First-principles data

Crystal; Space group; Theory; Remark; Hole mass (harmonic mean over directions) [m_e]
SrSbH; R3m; DFT (LDA); doubtful: the gap is so narrow that the bands may be inverted; 0.202
PbThRb₂SeS₃; Pm, no. 6; r2SCAN+SOC; doubtful; 0.634